First-principles data

[DFT (PBEsol)] InCd4Rh6Mn (Amm2): calculated band gap = 0.00 eV
[rev-vdW-DF2] Pd5Zn6 (C2/m), Pt substituting for Pd (site 3 of 3), 1 in 15: density of states within about 0.4 eV of the Fermi level = 0.308 states/eV per atom
[r2SCAN+D3(BJ)-ATM] CdRb2FCl3(100) (Immm), d_slab = 11.1 Å: calculated smallest direct gap = 4.291 eV
[r2SCAN+SOC] Ti3GaN (P4/mbm), (100) surface, 5.7 Å film: density of states within about 0.2 eV of the Fermi level = 1.026 states/eV per atom